compound; symmetry; case; functional; remark; result
beta-Ga2O3; -; As-on-Ga substitution (As_Ga), Ga site (6 × O, 1.94–2.07 Å), q = 0; DFT (r2SCAN); such values missed their lab check; "initial-state O 1s core-level binding-energy shift relative to the perfect crystal, averaged over 2 atoms 1.9 Å from the defect center 0.65 eV; initial-state O 1s BE shift vs. pristine bulk (one atom, 2.0 Å from defect center) 0.21 eV; initial-state O 1s BE shift vs. pristine bulk (one atom, 2.2 Å from defect center) -0.23 eV; initial-state O 1s core-level binding-energy shift relative to the perfect crystal, averaged over 2 atoms 2.4 Å from the defect center -0.41 eV; initial-state O 1s BE shift vs. pristine bulk (one atom, 3.3 Å from defect center) 0.14 eV"
α-quartz SiO2; P3221; S-Cu pair (S_O–Cu_i), net charge +1 e; DFT (r2SCAN); such values missed their lab check; "initial-state O 1s BE shift vs. pristine bulk (one atom, 3.3 Å from defect center) 1.04 eV; initial-state O 1s BE shift vs. pristine bulk (one atom, 3.5 Å from defect center) 0.77 eV; initial-state O 1s BE shift vs. pristine bulk (one atom, 3.6 Å from defect center) 0.86 eV; initial-state O 1s BE shift vs. pristine bulk (one atom, 3.7 Å from defect center) 0.54 eV; initial-state O 1s BE shift vs. pristine bulk (one atom, 3.9 Å from defect center) 0.89 eV"
B4 ZnO; -; vacancy-H pair (v_O–H_i), net charge +1 e; DFT (r2SCAN); "such values missed their lab check; the H fills the vacancy"; "initial-state O 1s core-level binding-energy shift relative to the perfect crystal, averaged over 3 atoms 3.1 Å from the defect center 0.47 eV; initial-state O 1s core-level binding-energy shift relative to the perfect crystal, averaged over 6 atoms 3.2 Å from the defect center 0.49 eV; initial-state O 1s core-level binding-energy shift relative to the perfect crystal, averaged over 3 atoms 3.3 Å from the defect center 0.60 eV"
monoclinic HfO2; P21/c; Mg-vacancy pair (Mg_Hf–v_O), O site (3 × Hf, 2.04–2.14 Å), q = 0; DFT (r2SCAN); such values missed their lab check; "initial-state O 1s BE shift vs. pristine bulk (one atom, 2.0 Å from defect center) -0.16 eV; initial-state O 1s BE shift vs. pristine bulk (one atom, 2.1 Å from defect center) -0.58 eV; initial-state O 1s BE shift vs. pristine bulk (one atom, 2.3 Å from defect center) -0.46 eV; initial-state O 1s BE shift vs. pristine bulk (one atom, 2.4 Å from defect center) -0.39 eV; initial-state ΔEB(O 1s), defective minus perfect crystal, for a single atom 3.0 Å from the defect centre (lower signed value of 2 site types there) -0.51 eV; O 1s BE(defective) − BE(pristine), initial state only, single atom, higher-valued of 2 kinds of site at 3.0 Å from the defect centre 0.27 eV"
InGaZnO4; P2/m; O self-interstitial (O_i), ordered rows of gallium and zinc, defect charge -2; DFT (r2SCAN); such values missed their lab check; "initial-state O 1s BE shift vs. pristine bulk (one atom, 3.3 Å from defect center) -0.37 eV; initial-state ΔEB(O 1s), defective minus perfect crystal, for a single atom 3.5 Å from the defect centre (lower signed value of 2 site types there) -0.61 eV; O 1s BE(defective) − BE(pristine), initial state only, single atom, higher-valued of 2 kinds of site at 3.5 Å from the defect centre -0.40 eV; initial-state O 1s BE shift vs. pristine bulk (one atom, 5.0 Å from defect center) -1.00 eV"
sapphire (Al2O3); -; Pt-on-Al substitution (Pt_Al), net charge -3 e; DFT (r2SCAN); such values missed their lab check; "initial-state ΔEB(O 1s), defective minus perfect crystal, for a single atom 2.9 Å from the defect centre (lower signed value of 2 site types there) -2.10 eV; O 1s BE(defective) − BE(pristine), initial state only, single atom, higher-valued of 2 kinds of site at 2.9 Å from the defect centre -0.97 eV; initial-state ΔEB(O 1s), defective minus perfect crystal, for a single atom 3.0 Å from the defect centre (lower signed value of 2 site types there) -2.13 eV; O 1s BE(defective) − BE(pristine), initial state only, single atom, higher-valued of 2 kinds of site at 3.0 Å from the defect centre -0.96 eV; initial-state O 1s BE shift vs. pristine bulk (one atom, 4.2 Å from defect center) -1.67 eV"
sinoite (Si2N2O); -; missing O atom (v_O), net charge -2 e; DFT (r2SCAN); such values missed their lab check; "initial-state O 1s BE shift vs. pristine bulk (one atom, 3.4 Å from defect center) -1.25 eV; initial-state N 1s BE shift vs. pristine bulk (one atom, 3.6 Å from defect center) -1.16 eV; initial-state O 1s BE shift vs. pristine bulk (one atom, 3.6 Å from defect center) -1.58 eV; initial-state N 1s BE shift vs. pristine bulk (one atom, 3.7 Å from defect center) -1.72 eV; initial-state N 1s BE shift vs. pristine bulk (one atom, 4.9 Å from defect center) -1.73 eV"
monoclinic ZrO2; P21/c; C on O's site next to N on O's site, charge +1, on the O site with 3 Zr at 2.05 to 2.16 Å; DFT (r2SCAN); such values missed their lab check; "initial-state ΔEB(O 1s), defective minus perfect crystal, for a single atom 2.6 Å from the defect centre (lower signed value of 2 site types there) 0.17 eV; O 1s BE(defective) − BE(pristine), initial state only, single atom, higher-valued of 2 kinds of site at 2.6 Å from the defect centre 0.34 eV; initial-state O 1s BE shift vs. pristine bulk (one atom, 2.8 Å from defect center) 0.33 eV; initial-state O 1s BE shift vs. pristine bulk (one atom, 2.9 Å from defect center) 0.45 eV; initial-state O 1s BE shift vs. pristine bulk (one atom, 3.0 Å from defect center) 0.10 eV; initial-state O 1s BE shift vs. pristine bulk (one atom, 3.2 Å from defect center) 0.15 eV"